Calculated properties

## monoclinic Tl3Cu3Ta2S8 (C2)
DFT (r2SCAN) results
bulk modulus B0: 19 GPa

## TlNb12As4Te12 (Cm)
r2SCAN with spin-orbit coupling results
mean spin-splitting energy ⟨ΔE⟩ at EF (r²SCAN): 5 meV

## monoclinic Fe3NiAs4 (Pm), compare: elements
DFT (PBEsol) results
Eg (PBEsol): 0.00 eV

## hexagonal MgMoN2 (P63/mmc)
rev-vdW-DF2 results
formation energy per atom: -1.1 eV atom⁻¹

## tetragonal Cs2SbBr5 (I4mm)
r2SCAN+rVV10 results
atomic volume: 39 Å³ per atom

## Y5SeS5 (C2/m)
phonons alone in r2SCAN, at 300 K results
electron mean free path λ at room temperature (r2SCAN, with any SOC correction): 7.4 nm
resistivity due to phonon scattering at room temperature, calculated with the r2SCAN functional and any correction for spin-orbit interaction: 28.26 μΩ·cm

## Ba2S (P4/nmm)
G₀W₀@r2SCAN results
hot-electron lifetime at 2 eV (G0W0): 2.0 fs
G0W0 electron inelastic mean free path at 2 eV: 0.7 nm
G0W0 electron inelastic mean free path at 5 eV: 0.3 nm
τh at 2 eV (G₀W₀): 0.6 fs
inelastic scattering length of holes at 2 eV in the G0W0 approximation: 0.2 nm

## hexagonal SrRh6B4 (P6/mmm)
r2SCAN, quasi-harmonic to first order results
r2SCAN-calculated average linear thermal expansivity at room temperature: 7.8 10⁻⁶/K
mean αL (r²SCAN, 300–1000 K): 9.0 10⁻⁶/K
Grüneisen γ (300 K, r²SCAN): 1.75
(∂P/∂T)_V at room temperature (r2SCAN): 4.36 MPa/K

## tetragonal Hf3Si2 (P4/mbm)
DFT (PBEsol) results
electrical resistivity due to phonon scattering at room temperature along the least resistive direction: 25.60 μΩ·cm
maximum-to-minimum directional resistivity ratio: 1.37
phonon-limited electrical resistivity at 77 K from the Ziman formula: 4.81 μΩ·cm
phonon-limited (1/ρ)(dρ/dT) at room temperature: 0.373 % per K
τ_Drude(300 K): 11.0 fs
unscreened plasma energy ħω_p calculated with the PBEsol functional: 3.77 eV

## half-Heusler ThNiSn, (100) face, non-spin-polarized
DFT (r2SCAN) results
specific surface energy: 1.3 J/m^2

## tetragonal Cs2SnTe5 (I4/mcm), temperature: 300
Boltzmann equation in the hybrid HSE06 results
average lattice thermal conductivity at room temperature from the Boltzmann transport equation (HSE06): 0.35 W/mK
lowest directional lattice thermal conductivity at room temperature from the Boltzmann transport equation with HSE06: 0.22 W/mK
lattice thermal conductivity anisotropy ratio κ_max/κ_min at room temperature (BTE, HSE06): 2.77
mean relative phonon linewidth at room temperature (BTE, HSE06): 6.88 %
HSE06 BTE fraction of phonon thermal conductivity arising from intermode tunneling at room temperature: 30.68 %

## CaGa2N2 (R-3m)
strained cells' levels (r2SCAN, without spin-orbit coupling) results
deformation potential constant for holes: 3.4 eV